First-principles data

With r2SCAN, we obtain for CuAl2Si2O7F2 (space group Pnma) a bulk modulus of 139 GPa.